low-cristobalite SiO2(101) (single-silanol coverage: 4.9 nm⁻²), band of the torsion of OH bonded to Si (one mode per cell) at the reacting site after the step O-HfCl3* + iPrOH → O-HfCl2(OiPr)* + HCl (earlier: HfCl4 binds at O-H and loses Cl as HCl), cell area 1.6 nm²; DFT (PBEsol) (remark: such values missed their lab check in r2SCAN+rVV10; another conformer than in r2SCAN+rVV10; the product may have lower forms); harmonic frequency 555 cm-1